RPBE//r²SCAN+rVV10 gives the reaction AlCl3* + DME(g) → AlCl3(DME)* (DME = 1,2-dimethoxyethane) at a top Al atom (originally bonded to 3 O) on adsorbate-free α-Al2O3(0001) (1.37 nm² slab cell) (remark: not checked against measurements; a state may be metastable) a reaction energy for uptake of the ligand of 1.93 eV. HSE06-D3(BJ)//r²SCAN+rVV10 gives the reaction Zn* + N2H4(g) → Zn(N2H4)* at a top Zn atom (originally bonded to 5 F) on ZnF2(110) (1.65 nm² cell) (remark: not checked against measurements) a reaction energy for uptake of the ligand of -2.11 eV. ωB97M-V//r²SCAN+rVV10 gives the reaction Sn(CF3COO)3* + F* + CF3COOH(g) → Sn(CF3COO)4* + HF(g) at a top Sn atom (originally bonded to 6 F) on SnF4(001) (1.65 nm² slab cell) (remark: not checked against measurements; a state may be metastable) a reaction energy for uptake of the ligand of 0.07 eV. RPBE//r²SCAN+rVV10 predicts that the reaction Hf* + F* + HCl(g) → HfCl* + HF(g) at a top Hf atom (originally bonded to 6 F; already out on the surface, 6.3 Å from its lattice site) on fluorinated monoclinic HfO2(-111), with 18.3 F per nm² (in a rebuilt form of the surface, 1.31 nm² cell) (remark: not checked against measurements; the surface has many rebuilt forms, and lower ones may exist; the surface is metastable, as it has a lower form) has a reaction energy for uptake of the ligand of 0.31 eV. r²SCAN+rVV10 gives the reaction GaH2* + F* + SiH4(g) → GaH3* + SiH3F(g) at a top Ga atom (originally bonded to 5 F) on GaF3(01-12) surface at its five-coordinated site (2.01 nm² slab cell) (remark: not checked against measurements; a state may be metastable) a reaction energy for uptake of the ligand of 0.24 eV. RPBE//r²SCAN+rVV10 gives the reaction HfH3* + F* + SiH4(g) → HfH4* + SiH3F(g) at a top Hf atom (originally bonded to 6 F) on amorphous HfOF2 model (1.39 nm² slab cell) (remark: not checked against measurements; one site of one small amorphous model) a reaction energy for uptake of the ligand of 0.58 eV. RPBE//r²SCAN+rVV10 gives the reaction Al(tfac)* + F* + Htfac(g) → Al(tfac)2* + HF(g) (tfac = trifluoroacetylacetonate) at the added Al atom (originally bonded to 5 F) on α-AlF3(01-12) with one added AlF3 unit (1.92 nm² cell) (remark: not checked against measurements; a state may be metastable) a reaction energy for uptake of the ligand of 0.53 eV. ωB97M-V//r²SCAN+rVV10 predicts that the reaction Hf(OCH3)* + F* + CH3OH(g) → Hf(OCH3)2* + HF(g) at the added Hf atom (originally bonded to 6 F) on HfF4(100) with a single extra HfF4 formula unit (1.52 nm² slab cell) (remark: not checked against measurements) has a reaction energy for uptake of the ligand of 0.02 eV.